At the r2SCAN meta-GGA level, CaPdP2O7 (space group Imma) (at 600 K) shows a median heat-carrier MFP of 5.9 nm, a median group velocity of heat-carrying phonons of 2.5 km/s and a median τ of heat-carrying phonons of 2.5 ps. At the r2SCAN meta-GGA level, monoclinic PbSeO4 (evaluated at temperature T = 300 K) shows a phonon thermal conductivity along the a axis of 1.0 W/(m K), a κph ∥ b of 0.77 W/(m K) and a κ_lat (c axis) of 0.87 W/(m K).